(0001)-oriented Cs2Pd3SnSe6 surface (#166) | r2SCAN+rVV10 | specific surface energy: 0.20 J/m2
(11-21)-oriented LaPd2Cd3 surface (#191) | DFT-PBEsol | specific surface energy: 0.97 J/m2
(11-22)-oriented C40 tantalum disilicide surface (#180) | r2SCAN+rVV10 | specific surface energy: 2.56 J/m2
Ag3SnGe3SiP6 (I222), (112) surface | r2SCAN+rVV10 (remark: may be polar) | specific surface energy: 0.98 J/m2
(02-21)-oriented 9R-barium ruthenium trioxide surface (#166) | DFT-r2SCAN | specific surface energy: 1.01 J/m2
(0001)-oriented NiPd3O8 surface (#166), no spin | DFT-r2SCAN (remark: may be polar) | specific surface energy: 1.64 J/m2
(11-20)-oriented Pb3Sb4O9 surface (#146) | DFT-r2SCAN (remark: may be polar) | specific surface energy: 0.45 J/m2
(110)-oriented KNaGa2Sb8 surface (#31) | r2SCAN+rVV10 | specific surface energy: 0.63 J/m2
CsCdIBr2 (P4/mmm), (211) surface | DFT-r2SCAN | specific surface energy: 0.12 J/m2
Th3P4-type Ti3N4 (I-43d), (411) surface | DFT-r2SCAN (remark: may be polar) | specific surface energy: 1.74 J/m2
ScNiC2 (Amm2), (211) surface, no spin | DFT-PBEsol | specific surface energy: 1.91 J/m2
Li2Ba4SrGa2P4H2S2 (Pc), (010) surface | DFT-r2SCAN | specific surface energy: 0.58 J/m2
(100)-oriented HfTi2O surface (#65) | DFT-r2SCAN | specific surface energy: 2.01 J/m2
Ni2B (I4/mcm), (321) surface, no spin | DFT-r2SCAN | specific surface energy: 2.55 J/m2
(010)-oriented Ca3Lu2Ta2Mo3O20 surface (#15) | DFT-r2SCAN | specific surface energy: 0.50 J/m2
(001)-oriented TiTa5Re4 surface (#123) | DFT-r2SCAN | specific surface energy: 3.38 J/m2
(21-30)-oriented DySc2Ta3N6 surface (#193) | DFT-r2SCAN | specific surface energy: 2.47 J/m2
(111)-oriented MgIn surface (#227) | DFT-r2SCAN | specific surface energy: 0.49 J/m2
(001)-oriented RbAgCdTe2 surface (#62) | r2SCAN+rVV10 | specific surface energy: 0.35 J/m2
(105)-oriented BaAl2Ge2 surface (#139) | DFT-PBEsol | specific surface energy: 0.65 J/m2
(111)-oriented LiGaGeO4 surface (#91) | DFT-r2SCAN (remark: may be polar) | specific surface energy: 1.48 J/m2
(101)-oriented Cs2TlSb7 surface (#2) | r2SCAN+rVV10 (remark: perhaps lowered by a distortion) | specific surface energy: 0.14 J/m2
(11-1)-oriented BiScTe3 surface (#15) | r2SCAN+D4 | specific surface energy: 0.29 J/m2
(103)-oriented Ta2W3Si10 surface (#139) | DFT-r2SCAN | specific surface energy: 2.48 J/m2